r²SCAN+rVV10 gives Al 6-atom cluster supported on TiN(111) with a complete F layer occupying the next layer of N sites (lowest-energy 3D or upright configuration) (remark: an idealized termination) a shortest intracluster Al–Al distance of 2.54 angstrom, a d_min(F_surf) of 1.94 angstrom, a net Hirshfeld spin moment of the cluster of 0.1 Bohr magnetons and a metal–support adhesion energy of the whole cluster, with the free cluster held in its adsorbed shape (positive if bound) of 0.68 eV.